Simulation summary

HSE06 (relaxed in HSE06) run on amorphous gallium zinc oxide (Ga:Zn = 1:5 in atomic ratio) with interstitial oxygen, at a site where it relaxes in charge state 0 to a peroxide ion, with O–Zn bonds of 2.01, 2.05 and 2.08 Å on one O and 2.00 and 2.14 Å on the other (remark: a learned potential made the glass; not checked against measurements, and a related check on crystals missed; one site in one model; includes a lasting rearrangement of the glass; a lower form of another sort isn't counted) finished: effective electron correlation energy (U) = -1.22 eV